DFT results

Compound & Space group & Case & Theory & Surface energy [J/m²] \\
\hline
Er$_{2}$CuGe$_{4}$O$_{12}$ & #2 & (121) facet & DFT-r2SCAN & 0.97 \\
Gd$_{2}$MoO$_{6}$ & #15 & (221) facet & DFT-r2SCAN & 0.89 \\
HgIBr & #36 & (101) facet & r2SCAN+rVV10 & 0.17 \\
ZrTiMo & #74 & (101) facet & DFT-r2SCAN & 2.17 \\
Ho$_{2}$TeSe$_{2}$ & #70 & (012) facet & r2SCAN+rVV10 & 0.69 \\
L12 NbZn$_{3}$ & - & (100) facet & DFT-PBEsol & 2.09 \\
Sc3GeC & Pm-3m & (110) surface & DFT-r2SCAN & 1.60 \\
Al2Ge2O7 & C2/c & (11-1) surface & r2SCAN+rVV10 & 1.26 \\